First-principles data

| Compound | Space group | System | Method | Remark | Result | lab value |
|---|---|---|---|---|---|---|
| ScCuSn | P63mc | 119Sn Mössbauer spectrum | DFT (r2SCAN) | - | Sn IS vs. CaSnO<sub>3</sub> or SnO<sub>2</sub> 1.60 mm/s; QS(Sn) -0.57 mm/s; EFG V<sub>zz</sub> (Sn) 6.82 ×10²¹ V/m²; asymmetry parameter of the electric field gradient at Sn 0.00 | - |
| As<sub>3</sub>Ca<sub>2</sub>Ni<sub>4</sub>Rh | #115 | - | DFT (r2SCAN) | - | Ni 3d electron count per atom (filled states) 8.9; nickel 3d band centre (filled states only, Fermi level at zero) -2.11 eV; Rh 4d electron count per atom (filled states) 8.5; rhodium 4d band centre (filled states only, Fermi level at zero) -2.58 eV; As 4s electron count per atom (filled states) 1.7; arsenic 4s band centre (filled states only, Fermi level at zero) -12.02 eV | - |
| SSe<sub>4</sub>Sn<sub>5</sub> | #139 | - | r2SCAN+rVV10 | - | density of states at the Fermi level 0.013 per eV per atom | - |
| Cl<sub>6</sub>SbTl | #15 | - | r2SCAN+rVV10 shifted to the HSE06 gap | - | refractive index n along [010] at λ = 589 nm 2.01; refractive index n for 589 nm light polarised at 39° to the c axis 2.03; n(589 nm) at 28° from the a axis 2.03 | - |
| AlAu<sub>2</sub>Mg<sub>2</sub> | #127 | - | DFT (r2SCAN) | - | CIELAB lightness 92; a* 3; colour coordinate b* 0.00; CIELAB chroma C* 3 | - |
| Cu<sub>3</sub>K<sub>2</sub>P<sub>2</sub>Rb | #166 | - | DFT (r2SCAN) | - | E<sub>f</sub> -0.42 eV per atom | - |
| MgRu<sub>2</sub>Sn<sub>2</sub> | #127 | - | DFT (r2SCAN) | - | Ru 4d contribution to N(E<sub>F</sub>) in states per eV per Ru atom 0.62; Sn 5s contribution to N(E<sub>F</sub>) in states per eV per Sn atom 0.012; Sn 5p contribution to N(E<sub>F</sub>) in states per eV per Sn atom 0.18 | - |
| BaHfO<sub>6</sub>SnSr | #216 | - | DFT (r2SCAN) | - | magnitude of e²qQ/h at the O site 2.80 MHz; highest-frequency O NQR line 0.824 MHz | - |
| NaO<sub>6</sub>Pb<sub>2</sub>Pu | #146 | - | DFT (r2SCAN) | - | m*<sub>DOS</sub> (electrons) 16 m_0; effective density of states for electrons at T = 300 K 1.7e+21 per cm³; energy separation to the next conduction band of the same spin 0.00 eV; energy distance to the bottom of the conduction band of opposite spin 0.17 eV; m<sub>h</sub>* 1.2 m_0; valence-band density-of-states effective mass 2.1 m_0 | - |
| Sr2ZnNbO6 | C2/m | - | DFT (r2SCAN) | - | density of states at the Fermi level 0.30 per eV per atom | - |
| Cl<sub>6</sub>KMgPb | #163 | - | hybrid DFT (HSE06) | - | calculated smallest valence-to-conduction band separation at the same k-point 0.91 eV; calculated SOC-corrected band gap 0.85 eV | - |
| Ag<sub>2</sub>BiZn | #123 | - | DFT (r2SCAN) | - | shortest Ag–Zn distance 2.73 angstrom; shortest Ag–Bi distance 3.26 angstrom | - |
| Cl<sub>6</sub>Cs<sub>2</sub>DyK | #225 | - | hybrid DFT (HSE06) | 4f levels left out | calculated smallest valence-to-conduction band separation at the same k-point 6.62 eV | - |
| CuKS<sub>3</sub>Zr | #63 | - | DFT (r2SCAN) | - | K 3p electron count per atom (filled states) 6.0; mean energy of the filled potassium 3p states measured from the valence band edge -14.02 eV; Cu 3d electron count per atom (filled states) 9.6; mean energy of the filled copper 3d states measured from the valence band edge -2.43 eV; Zr 4d electron count per atom (filled states) 2.7; S 3p electron count per atom (filled states) 4.9 | - |
| Ag<sub>5</sub>AuLa<sub>6</sub> | #65 | - | DFT (r2SCAN) | - | ħω_p 4.40 eV; root mean square (RMS) electron velocity on the Fermi surface 5.29 ×10⁵ m/s; resistivity–mean free path product (ρλ) 14.2 ×10⁻¹⁶ Ω m²; minimum plasma frequency 4.18 eV; ħω_p (max) 4.58 eV; figure of merit ρλ along the optimal transport axis 13.0 ×10⁻¹⁶ Ω m² | - |
| Ba<sub>3</sub>Bi<sub>3</sub>Sc | #14 | - | r2SCAN+rVV10 | - | m<sub>h</sub>* (∥ b) 0.95 m_0; hole effective mass at 9° from [101] 1.1 m_0; hole mass 20° off the a-axis 4.0 m_0 | - |
| K<sub>2</sub>PaS<sub>4</sub>Tl | #10 | - | r2SCAN+rVV10 | - | average Bader charge of K 0.82 e; average Bader charge of Tl 0.57 e; average Bader charge of Pa 2.32 e; average Bader charge of S -1.13 e | - |
| As<sub>2</sub>C<sub>2</sub>Nb<sub>3</sub>Ta | #156 | - | DFT (r2SCAN) | - | calculated band-gap energy 0.00 eV | - |
| C<sub>14</sub>H<sub>15</sub>AlBCl<sub>4</sub>NO<sub>2</sub> | #2 | - | r2SCAN+rVV10 | - | Cl 3p electron count per atom (filled states) 5.5; mean energy of the filled chlorine 3p states measured from the valence band edge -2.51 eV | - |
| Mn<sub>2</sub>Na<sub>3</sub>O<sub>6</sub>Pu | #12 | - | r2SCAN+U | - | shortest Pu–O distance 2.15 angstrom; shortest Mn–O distance 2.23 angstrom; shortest Na–O distance 2.40 angstrom | - |
| phase A (H<sub>6</sub>Mg<sub>7</sub>O<sub>14</sub>Si<sub>2</sub>) | - | - | DFT (r2SCAN) | - | modulus of rigidity 70.7 GPa; modulus of elasticity 173 GPa; transverse contraction ratio 0.23; volumetric mass density 2.98 g/cc; bulk modulus 105 GPa; universal elastic anisotropy (A<sub>U</sub>) 0.07 | density 2.96 g/cm³ (Phase A, calculated from crystal structure) |
| FeO<sub>8</sub>P<sub>2</sub>SrZn | #2 | - | r2SCAN+U | - | m*<sub>DOS</sub> (electrons) 0.74 m_0; effective density of states for electrons at T = 300 K 1.6e+19 per cm³; energy separation to the next conduction band of the same spin 0.10 eV; valence-band density-of-states effective mass 22 m_0; effective DOS N<sub>v</sub> (T = 300 K) 2.6e+21 per cm³; energy separation to the next valence band of the same spin 0.19 eV | - |
| FK<sub>5</sub>O<sub>16</sub>Pr<sub>4</sub>Si<sub>4</sub> | #82 | - | DFT (r2SCAN) | - | E<sub>f</sub> -3.15 eV per atom | - |
| CoNiSnZn | #216 | - | DFT (r2SCAN) | - | shortest Co–Sn distance 2.60 angstrom; shortest Co–Zn distance 2.60 angstrom; shortest Ni–Zn distance 2.60 angstrom | - |